Computed values

HSE06+BSE run on ilmenite-type MgSiO3 finished: refractive index n at 589 nm with electron-hole interaction = 1.821; vs measured: MgSiO3 (enstatite (orthorhombic)): refractive index = 1.65 (at 589 nm, single value)
mBEEF run on HfTi2MoN4 (P3m1) finished: V/N = 10 Å³/atom
PET-OMat-S (machine-learned potential) run on MgCd3SeTe3 (R3m), +2.4% shear strain between [11-20] and [0001] finished: lowest optical phonon frequency at Γ (imaginary shown as negative) = 23.69 cm⁻¹
DFT (PBEsol) run on PbSiN2 (I-42d) finished: lowest optical phonon frequency at Γ (imaginary shown as negative) = -181.1 cm⁻¹
HSE06 hybrid DFT run on TaAgGa (#129), on the lattice of VAgGa finished: calculated E_gap = 0.0 eV
DFT (PBEsol) run on MgZn2Se2Te (Cm) finished: V/N = 25 Å³/atom
evGW0@r²SCAN run on half-Heusler TiPtGe, +3% biaxial strain in the (110) plane finished: calculated E_gap = 1.1 eV
r2SCAN meta-GGA run on HgZn3Se2Te2 (P3m1), -1.5% uniaxial strain along [11-20] finished: strain energy per atom = 1.169 meV per atom, uniaxial stress (tension positive) = -0.900 GPa
PET-OMAD-S (machine-learned potential) run on BeTe (#136) finished: E_f = -0.3 eV/atom
HISS run on ordered Zn0.2Hg0.8S0.2Se0.8 (#44) finished: V/N = 27 Å³/atom
DFT (PBEsol) run on RbScC2S6 (#148) finished: incompressibility = 26 GPa
DFT (PBEsol) run on AgTaWMo (#6) finished: incompressibility = 215 GPa
MACE-MPA-0 (machine-learned potential) run on ordered In0.5GaAl0.5O3 (#148) finished: V/N = 11 Å³/atom
DFT (PBEsol) run on MgHf4InN2 (#187) finished: E_f = -1.0 eV/atom
DFT (PBEsol) run on Mg3HfZr2Ir3In3 (#44) (remark: doubtful) finished: directional harmonic mean hole mass ⟨1/mh*⟩⁻¹ = 0.561 mₑ
SG4 run on GaAl4N2P3 (#119) finished: E_f = -0.6 eV/atom
OFR2 run on Ir2Si3 (#194) finished: V/N = 15 Å³/atom
PET-OMAD-S (machine-learned potential) run on ordered In0.8Al0.2P0.8Sb0.2 (#44), +1.5% uniaxial strain along [010], other dimensions held finished: lowest optical phonon frequency at Γ (imaginary shown as negative) = 41.21 cm⁻¹
LDA (VWN) run on Zr3Rh2Cu (#123) finished: mean density of states in a window of roughly ±0.4 eV centred on EF = 0.877 states/eV per atom
HSE06 hybrid DFT run on TiIrRhSn (#119) finished: E_f = -0.9 eV/atom
PBEsol+SOC run on MnAu2Ga (Fm-3m), +2.4% uniaxial strain along [110] finished: mean density of states in a window of roughly ±0.2 eV centred on EF = 0.421 states/eV per atom, highest spin magnetic moment among all atomic sites = 3.809 μB, magnitude of the largest atomic orbital magnetic moment = 0.014 μB
revTPSS run on ordered Rb0.5K0.5ZnP (#164) finished: electron effective mass = 0.15 mₑ
DFT (PBEsol) run on AlBN2 (#31), -0.5% biaxial strain in the (001) plane finished: calculated Eg (direct) = 4.517 eV
HSE06 hybrid DFT run on RbSnInBr5Cl (P1) (remark: doubtful: the cell and its end members may not have kept one structure) finished: energy relative to the composition-weighted average of RbSnInCl6 and RbSnInBr6 in their P312 forms = -1.369 meV per atom
DFT (PBEsol) run on Nb2CuCS2 (#156), -0.5% biaxial strain in the (11-20) plane finished: lowest optical phonon frequency at Γ (imaginary shown as negative) = 99.95 cm⁻¹
PET-MAD-S 1.6+D3(BJ) (machine-learned potential) run on AgZn2AlS4 (#121) finished: incompressibility = 73 GPa
optB88-vdW run on delafossite ScCuO2 (#166), +0.5% biaxial strain in the (11-20) plane finished: lowest optical phonon frequency at Γ (imaginary shown as negative) = 116.0 cm⁻¹
PET-OMat-S (machine-learned potential) run on FeIr5 (#65), +2.4% uniaxial strain along [100] finished: ω_max(Γ) of the simulation cell = 208.3 cm⁻¹, strain energy per atom = 8.069 meV per atom, uniaxial stress (tension positive) = 7.673 GPa
DFT-LDA run on BaRhCoAs2 (#119) (remark: doubtful: it includes the strain energy of another functional's geometry) finished: E_f = -0.7 eV/atom
HSE06 hybrid DFT run on Li2ScAlO4 (#121) finished: calculated E_gap = 6.6 eV
DFT (PBEsol) run on Ba2MgS2Br2 (#139) finished: single-crystal elastic constant C13 = 21.22 GPa, single-crystal elastic constant C33 = 68.85 GPa, single-crystal elastic constant C44 = 10.92 GPa, VRH Poisson's ratio = 0.294, longitudinal sound velocity vl (polycrystalline) = 3.853 km s⁻¹, aggregate shear-wave velocity VS = 2.080 km s⁻¹
r2SCAN meta-GGA run on Al3As2Sb (#44) finished: lowest optical phonon frequency at Γ (imaginary shown as negative) = 81.67 cm⁻¹, lattice thermal conductivity at 300 K, averaged over x, y and z = 48.55 W m-1 K-1, κl,avg (300 K, no isotope scattering) = 49.64 W m-1 K-1